Simulation summary

formula  case  theory  remark  result
α-cristobalite SiO2(101) surface with 4.9 single silanol groups per nm²  surface O atom (bonded to Si, and to S of the adsorbate; 1.2 Å below the adsorbate-free surface's top heavy atom) beside adsorbed atomic S, at a coverage of 0.61/nm²  r2SCAN on r2SCAN+rVV10 geometries  at best metastable, as a reacted form is lower; a bond of the surface opens  Bader charge of O (ground state) -1.37 e; Bader charge of O (with the core hole, counting its charge) -0.80 e
wurtzite zinc oxide  pair made of a substitutional Ag impurity at the Zn site and a substitutional S impurity at the O site, net charge -1 e  r2SCAN meta-GGA  -  Bader charge of O (mean over 3 atoms 2.7 Å from the defect's centre) -1.24 e; Bader charge of Zn (mean over 3 atoms 2.9 Å from the defect's centre) 1.18 e; Bader charge of Zn (one atom 3.1 Å from the defect's centre) 1.28 e; Bader charge of O (one atom 3.2 Å from the defect's centre) -1.27 e; Bader charge of Zn (mean over 3 atoms 3.3 Å from the defect's centre) 1.28 e; Bader charge of Zn (mean over 2 atoms 3.6 Å from the defect's centre) 1.27 e
monoclinic zirconium dioxide  substitutional F impurity at the O site, charge +1, on the O site with 3 Zr at 2.05 to 2.16 Å, atom: O with 4 Zr at 2.12 to 2.30 Å, 4.3 Å from the defect  r2SCAN meta-GGA  -  Bader charge of O (ground state) -1.35 e; change in the Bader charge of O (from the perfect crystal) 0.01 e
AlN(10-10), with one OH on each top Al and one H on each top N  surface O atom (bonded to H and Al; accepting an H bond from N; level with the surface's top heavy atom; one of 6 alike)  r2SCAN on r2SCAN+rVV10 geometries  the surface is metastable, as it has a lower form  Bader charge of O (ground state) -1.46 e; Bader charge of O (with the core hole, counting its charge) -0.90 e
bare anatase-phase TiO2 (101) substrate  surface O atom (bonded to 3 Ti, and to Hf of the adsorbate; 1.2 Å below the adsorbate-free surface's top heavy atom; one of 2 alike) beside the adsorbed product of the step HfCl3* → HfCl2* + Cl* (earlier: HfCl4 dissociates at its bond to Cl), at a coverage of 0.86/nm²  r2SCAN on r2SCAN+rVV10 geometries  the product may have lower forms  Bader charge of O (ground state) -1.29 e; Bader charge of O (with the core hole, counting its charge) -0.82 e; range of the initial-state O 1s shifts over the like atoms (highest less lowest) 0.19 eV
alpha-aluminum oxide  Ni interstitial, net charge 0 e  r2SCAN meta-GGA  -  Bader charge of O (one atom 3.9 Å from the defect's centre) -1.68 e; Bader charge of O (one atom 4.0 Å from the defect's centre) -1.68 e; Bader charge of Al (one atom 4.8 Å from the defect's centre) 2.52 e
TaN(001)/a-HfO2/TaN(001) MIM structure with 4.8 added oxygen atoms per nm²  O atom (bonded to 3 Hf at 2.09 to 2.15 Å; 4.3 Å into the amorphous HfO2 from the electrode's outer plane) in a stack  r2SCAN meta-GGA  one small model of the interface; the stack has a lower, rebuilt form  Bader charge of O (ground state) -1.35 e; gain of electrons on the atom with a core hole (in the bands within about 1 eV of the Fermi level) 0.00
Ir(111), with a quarter layer of O in fcc hollows (2×2)  surface O atom (bonded to Ir, and to Si of the adsorbate; 0.9 Å above the adsorbate-free surface's top heavy atom) beside reacted SiH(NMe2)3 (rearranged), coverage 0.98 per nm²  r2SCAN on r2SCAN+rVV10 geometries  other products may be lower  Bader charge of O (ground state) -1.37 e; Bader charge of O (with the core hole, counting its charge) -0.83 e